Computed values

Crystal & Symmetry & Case & Functional & Result \\
\hline
ordered MgTe$_{0.75}$S$_{0.25}$ & Pmm2 & - & r2SCAN and r2SCAN+rVV10 & max. polar LO freq. 356 cm-1 \\
TlDySe$_2$ & R$\bar{3}$m & - & HSE06 & ε$_{inf}$ 7.26; optical index n 2.69; linear birefringence 0.134; reflectance in the transparent region below the gap 0.210; electronic polarisability 18.3 Å³ per formula unit \\
La$_3$InS$_6$ & P2$_1$2$_1$2 & for T = 600 K & r2SCAN & lattice component of thermal conductivity (κ$_l$) 0.94 W m-1 K-1; phonon thermal conductivity of the isotopically pure crystal 0.94 W m-1 K-1; lattice contribution to the thermal conductivity with 100 nm grains 0.85 W m-1 K-1; thermal diffusivity α (lattice only) 0.56 mm²/s; constant-volume heat capacity 1.67 MJ/(m³ K); C$_v$-weighted anharmonic phonon linewidth as % of frequency 5.4 \\
Cu2MgSiSe4 & I-42m & - & r2SCAN + spin-orbit coupling & intrinsic Seebeck coefficient at 900 K -478 μV/K \\